According to r²SCAN, Cs6B2S5O (space group No. 6) (remark: doubtful) has an orientationally averaged effective hole mass (harmonic average) of 3.486 m₀.